DFT-PBEsol gives Pr5Si4 (P41212, tetragonal) (wavelength: 633, thickness: 10) a lowest plasma energy ħω_p over all polarisations of 1.11 eV, an intermediate principal plasma energy normalized to the largest of 0.79, a reflectivity at 633 nm of 46 %, a Q_LSP (−ε′/ε″) at 633 nm of 0.00, a L* of 73 and an a* value of 1.
DFT-PBEsol predicts that Pd3Pt2 (I4/mmm, tetragonal) (wavelength: 633, thickness: 10) has a lowest plasma energy ħω_p over all polarisations of 6.51 eV, an intermediate principal plasma energy normalized to the largest of 1, a reflectivity at 633 nm of 79 %, a Q_LSP (−ε′/ε″) at 633 nm of 1.243, a L* of 90 and an a* value of 0.00.